Simulation summary

rev-vdW-DF2//r2SCAN+rVV10 run on clean Ru(0001), tricarbonyl(trimethylenemethane)ruthenium adsorbed on a full inhibitor layer of pentanenitrile (bound by BuCN → C5H8N* + ½ H2; 2.5 per nm²), less one molecule per cell,, 1.57 nm² supercell (remark: not checked against measurements) finished: molecular adsorption energy (negative if bound) = -2.82 eV
optB88-vdW//r2SCAN+rVV10 run on pristine TiN(100), tricarbonyl(trimethylenemethane)ruthenium adsorbed on a full inhibitor layer of 3-hexyne (bound by hexyne → C6H9* + ½ H2; 2.8 per nm²), 1.78 nm² supercell (remark: not checked against measurements; its electronic state is in doubt) finished: molecular adsorption energy (negative if bound) = -0.66 eV
r2SCAN+rVV10 run on clean Mo(110), trimethylindium adsorbed on a full inhibitor layer of butanethiol (bound by BuSH → C4H9S* + ½ H2; 5.9 per nm²), 1.54 nm² supercell (remark: not checked against measurements) finished: molecular adsorption energy (negative if bound) = -0.46 eV
rev-vdW-DF2//r2SCAN+rVV10 run on bare W(110), isopropoxodimethylaluminium adsorbed on a full inhibitor layer of bis(dimethylamino)dimethylsilane (bound by SiMe2(NMe2)2 → SiC4H12N* + C2H6N*; 1.3 per nm²), 1.48 nm² cell (remark: not checked against measurements) finished: molecular adsorption energy (negative if bound) = -0.51 eV
ωB97M-V//r2SCAN+rVV10 run on amorphous SiO2 film surface with an areal OH density of 4.1/nm², tricarbonyl(1,3-cyclohexadiene)ruthenium adsorbed on a full inhibitor layer of bis(dimethylamino)dimethylsilane (bound by SiMe2(NMe2)2 + H* → SiC4H12N* + C2H7N; 2.1 per nm²), 1.45 nm² supercell (remark: not checked against measurements; one patch of a glass that a learned potential made; the slab has a lower form) finished: molecular adsorption energy (negative if bound) = -0.81 eV
r2SCAN+rVV10 run on OH/NH-covered β-Si3N4(0001), with 6.0 OH nm⁻² and 6.0 NH nm⁻², tetrakis(dimethylamido)hafnium adsorbed on a full inhibitor layer of (dimethylamino)trimethylsilane (bound by SiMe3(NMe2) + H* → SiC3H9* + C2H7N; 2.0 per nm²), less one molecule per cell,, 1.50 nm² supercell (remark: not checked against measurements; the slab has a lower form) finished: molecular adsorption energy (negative if bound) = -1.37 eV
optB88-vdW//r2SCAN+rVV10 run on clean C54-TiSi2(001), tetrakis(dimethylamido)hafnium adsorbed on a full inhibitor layer of trimethoxy(propyl)silane (bound by Si(nPr)(OMe)3 → SiC5H13O2* + CH3O*; 1.3 per nm²), less one molecule per cell,, 1.57 nm² supercell (remark: not checked against measurements; the slab has a lower form) finished: molecular adsorption energy (negative if bound) = -3.44 eV
r2SCAN+rVV10 run on clean Cu(111), iodoethane adsorbed, 0.88 nm² supercell finished: molecular adsorption energy (negative if bound) = -0.87 eV
rev-vdW-DF2//r2SCAN+rVV10 run on native oxide of molybdenum, modeled as amorphous MoO3 with 4.1 OH per nm², (cyclopentadienyl)trimethoxohafnium adsorbed, 1.46 nm² supercell (remark: not checked against measurements; includes a rearrangement of the surface; one patch of a glass that a learned potential made) finished: molecular adsorption energy (negative if bound) = -1.76 eV
rev-vdW-DF2//r2SCAN+rVV10 run on clean Co(0001), tricarbonyl(trimethylenemethane)ruthenium adsorbed on a full inhibitor layer of acetylacetone (enol) (bound by Hacac → C5H7O2* + ½ H2; 2.7 per nm²), less one molecule per cell,, 1.47 nm² supercell (remark: not checked against measurements; the inhibitors move aside, over an unknown barrier) finished: molecular adsorption energy (negative if bound) = -2.09 eV
ωB97M-V//r2SCAN+rVV10 run on amorphous InGaZnO4 film surface with an areal OH density of 6.9/nm², Mo(CO)6 adsorbed, 1.16 nm² supercell (remark: not checked against measurements; one patch of a glass that a learned potential made; the slab has a lower form) finished: molecular adsorption energy (negative if bound) = -0.77 eV
HSE06-D3(BJ)//r2SCAN+rVV10 run on amorphous Al2O3 with 7.2 OH per nm², Mo(CO)6 adsorbed on a full inhibitor layer of iodoethane (bound by EtI + H* → C2H5* + HI; 4.5 per nm²), less one molecule per cell,, 1.11 nm² cell (remark: not checked against measurements; one patch of a glass that a learned potential made; the slab has a lower form) finished: molecular adsorption energy (negative if bound) = -0.61 eV
rev-vdW-DF2//r2SCAN+rVV10 run on amorphous HfO2 film surface with an areal OH density of 6.7/nm², MoCl5 adsorbed on a full inhibitor layer of butanethiol (bound by BuSH + OH* → C4H9S* + H2O; 3.3 per nm²), 1.19 nm² supercell (remark: not checked against measurements; includes a rearrangement of the surface; one patch of a glass that a learned potential made) finished: molecular adsorption energy (negative if bound) = -1.40 eV
ωB97M-V//r2SCAN+rVV10 run on amorphous TiO2 film surface with an areal OH density of 4.1/nm², H2O adsorbed on a full inhibitor layer of acetic acid (bound by AcOH + OH* → C2H3O2* + H2O; 4.1 per nm²), 1.46 nm² supercell (remark: r2SCAN+rVV10 missed its lab check on layers' densities and losses; includes a rearrangement of the surface; one patch of a glass that a learned potential made) finished: molecular adsorption energy (negative if bound) = -0.55 eV
rev-vdW-DF2//r2SCAN+rVV10 run on amorphous Ta2O5 film surface with an areal OH density of 4.7/nm², tricarbonyl(cycloheptatriene)molybdenum adsorbed, 1.27 nm² supercell (remark: not checked against measurements; one patch of a glass that a learned potential made; the slab has a lower form) finished: molecular adsorption energy (negative if bound) = -1.22 eV
r2SCAN+rVV10 run on hydroxylated monoclinic ZrO2(-111), with 4.5 bridging OH per nm², tricarbonyl(trimethylenemethane)ruthenium adsorbed, 1.33 nm² cell (remark: not checked against measurements) finished: molecular adsorption energy (negative if bound) = -0.78 eV